First-principles data

According to r²SCAN with HSE06 band edges, Si_Sb in kyawthuite (BiSbO4) (C2/c) has an emission bandwidth at 300 K for electron capture by a center of charge 0 of 0.66 eV. According to r2SCAN meta-GGA, the (111) surface of Cr3Pt (Pm-3n) (terminated by a half-occupied layer of Pt, with 3 Cr beneath) has a shift of the outer Pt atoms toward the vacuum, relative to the slab midplane of -0.11 Å. At the r2SCAN meta-GGA level, In on Ga's site next to P on N's site in wurtzite GaN (P63mc) shows a pair binding energy (> 0 is attractive) for In_Ga× + P_N• -> (In_Ga–P_N)• of -0.23 eV and a pair binding energy (> 0 is attractive) for In_Ga× + P_N× -> (In_Ga–P_N)× of -0.25 eV. At the HSE06 hybrid DFT level, interstitial H in alpha-NaFeO2-type SrHfN2 (R-3m) shows a trap level Et − Ev (+/0) of 1.19 eV and a trap depth Ec − Et (+/0) of 0.00 eV. At the r²SCAN with HSE06 band edges level, O vacancy in HfZrO4 (P21) (site 2a at 0.43 0.14 0.37) (remark: further charges may be stable) shows a ZPL position for hole capture by a center of charge +1 of 3.52 eV, a reorganization energy for hole capture by the q = +1 defect of 0.98 eV, a mean phonon energy Eph for capture of a hole by the +1 charge state of 53 meV, a lower bound on the electron–phonon coupling strength (Huang–Rhys S) for hole capture at defect charge +1 of 18.6, a classical barrier ΔEb for non-radiative hole capture in the +1 charge state of 1.64 eV and an emission maximum assuming radiative hole capture by a center of charge +1 of 2.53 eV. According to r2SCAN meta-GGA, the (010) surface of RbZn2(HPO4)(PO4) (P-1) (H-terminated, with ZnO2 beneath) has a γ_surf of 0.4 J m-2. At the r²SCAN+rVV10 with HSE06 band edges level, P_i in InP (in the growth limit that most favours this defect) shows a defect formation energy at the valence band maximum (q = +3) of 2.00 eV, a defect formation energy at the valence band maximum (q = +2) of 2.06 eV, a defect formation energy at the valence band maximum (q = +1) of 2.29 eV, a defect formation energy at the valence band maximum (q = 0) of 2.99 eV, a defect formation energy at the valence band maximum (q = -1) of 4.32 eV and a defect formation energy at the valence band maximum (q = -2) of 6.67 eV. According to r²SCAN+U, the (101) surface of MgNiO2 (I4_1/amd) (MgO-terminated, with NiO beneath) has a position of filled surface states above the valence band edge of 0.33 eV, an E_CBM − ESS (lowest unoccupied surface state) of 0.77 eV and a mean tensile surface stress (τ11 + τ22)/2 of 1.9 N/m. At the r²SCAN+rVV10 level, PuI3 (Cmcm) shows an exfoliation energy per unit area of 14.9 meV/Å^2, an E_exf per atom of 79 meV atom⁻¹, a monolayer ionization energy of 5.84 eV and an electron affinity (EA) of a single layer of 5.25 eV. At the r2SCAN meta-GGA level, the (110) surface of Sc2VO4(AsO4) (I-4m2) (ending in 2 O over ScV, from the bulk band edges) shows a VBM depth below vacuum of 8.4 eV. At the r²SCAN with HSE06 band edges level, V on Mg's site in Ca2MgWO6 (P21/c) (remark: further charges may be stable) shows a N_unpaired (q = +3) of 0.00, a N_unpaired (q = +2) of 1, a N_unpaired (q = +1) of 2 and a N_unpaired (q = 0) of 3. According to r2SCAN meta-GGA, the (0001) surface of Fe6Ge2B (P-62m) (Fe3B-terminated, with Fe3Ge2 beneath) has a work function of 3.5 eV. At the r²SCAN with HSE06 band edges level, N_S in Cu2GaBS4 (I-4) (in the growth limit that most favours this defect) (remark: further charges may be stable) shows a defect formation energy E^f for a mid-gap Fermi level of 2.43 eV. At the r²SCAN+rVV10 level, the (110) surface of La2PS (P4/mmm) (La2PS-terminated, with La2PS beneath) shows a work function of 2.6 eV. According to r²SCAN with HSE06 band edges, N_O in high-BaSi2O5 (crystallographic site 8f, atomic coordinates (0.24, 0.44, 0.78)) has a trap level Et − Ev (+/0) of 0.87 eV, a trap depth Ec − Et (+/0) of 5.70 eV, a trap level Et − Ev (0/−) of 2.64 eV and a trap depth Ec − Et (0/−) of 3.93 eV. At the r2SCAN meta-GGA level, the (100) surface of FeSi-type OsSi (Os-terminated, with Si beneath) shows a mean tensile surface stress (τ11 + τ22)/2 of 4.7 N/m. At the HSE06 hybrid DFT level, a randomly substituted solid solution of CuGa(S1−xSex)2 (x = 0.75) (I-42d) shows a theoretical band-gap energy of 1.5 eV. As measured, undoped CuGaS0.5Se1.5 (alloy, I-42d) has an optical gap of 1.67 eV (absorption). According to r²SCAN+rVV10 with HSE06 band edges, B_i in hexagonal BN (remark: The perfect crystal gains by a distortion that a defect or a carrier set off in another calculation, so it is probably unstable at 0 K, and these numbers are for the undistorted form) has a N_unpaired (q = +3) of 0.00, a N_unpaired (q = +2) of 1, a N_unpaired (q = +1) of 0.00, a N_unpaired (q = 0) of 1 and a N_unpaired (q = -1) of 0.00. At the r2SCAN meta-GGA level, neutral v_Be in HoBe13 (Fm-3c) (8b lattice site, (x, y, z) = (0, 0, 0), Be-rich chemical potential limit) shows a defect formation enthalpy ΔHf of 0.9 eV. At the r2SCAN meta-GGA level, the (001) surface of Sr2CuF6 (Cmce) (ending in half a plane of F over 2 F and Sr2Cu) shows a local magnetic moment of the topmost Cu atoms of 0.75 μ_B. At the r²SCAN+rVV10 level, C7H6AgN5 (P21/c) shows an exfoliation energy without layer relaxation of 58.1 meV/Å^2, an interlayer spacing in the crystal of 9.18 Å and a shortest interlayer contact of 2.04 Å. According to HSE06 hybrid DFT, Cd vacancy in MgCdTe2 (R3m) (remark: further charges may be stable) has a trap level Et − Ev (2+/0) of 0.43 eV, a trap depth Ec − Et (2+/0) of 1.79 eV, a trap level Et − Ev (0/−) of 0.75 eV, a trap depth Ec − Et (0/−) of 1.47 eV, a trap level Et − Ev (−/2−) of 0.81 eV and a trap depth Ec − Et (−/2−) of 1.41 eV. At the r2SCAN meta-GGA level, the (001) surface of Ta2CN (P4/mmm) (ending in TaN over TaC) shows a work function of 3.0 eV. At the HSE06 hybrid DFT level, the (110) surface of antifluorite Rb2O (Rb2O-terminated, with Rb2O beneath, from the bulk band edges) shows an electron affinity of 0.0 eV. At the HSE06 hybrid DFT level, H_i in SrSnSi3O9 (P-6c2) shows a trap level Et − Ev (+/−) of 4.35 eV and a trap depth Ec − Et (+/−) of 1.38 eV. At the HSE06 hybrid DFT level, As_O in Sr4SbAsO (I4mm) shows a trap level Et − Ev (0/−) of 1.63 eV and a trap depth Ec − Et (0/−) of 0.11 eV. According to r²SCAN with HSE06 band edges, v_O in CdPtGeO5 (C2/c) (crystallographic site 8f, atomic coordinates (0.11, 0.21, 0.62)) (remark: further charges may be stable) has an emission FWHM at 300 K for hole capture in charge state -1 of 0.39 eV. At the r²SCAN+rVV10 level, Pb3SnTe4 (P4/mmm) shows a theoretical Eg^dir of 0.51 eV and a theoretical band gap including spin-orbit coupling of 0.00 eV. At the HSE06 hybrid DFT level, the S_O–Cu_Zn pair in ZnO (remark: Cu_Zn–S_O can rearrange into a lower defect) shows a trap level Et − Ev (2+/+) of 0.40 eV, a trap depth Ec − Et (2+/+) of 2.14 eV, a trap level Et − Ev (+/0) of 0.50 eV and a trap depth Ec − Et (+/0) of 2.03 eV. According to r2SCAN meta-GGA, the (210) surface of HfCoP (Pnma) (ending in P over Hf) has a γ_surf of 2.0 J m-2. At the r²SCAN+rVV10 level, IrVTe4 (Pmn21) shows a theoretical band gap of the monolayer of 0.00 eV. According to HSE06 hybrid DFT, a vacancy of Ga next to interstitial H in beta-Ga2O3 (C2/m) (remark: the host may rearrange around v_Ga–H_i(+1); v_Ga–H_i can rearrange into a lower defect) has a trap level Et − Ev (+/−) of 1.53 eV and a trap depth Ec − Et (+/−) of 2.66 eV.